First-principles data

When H2S adsorbed on α-quartz SiO2(0001) with 9.7 F per nm² (coverage 0.70 per nm², intact) is calculated with r²SCAN+rVV10 (remark: not checked against measurements), the adsorption energy (negative if bound) is -0.23 eV.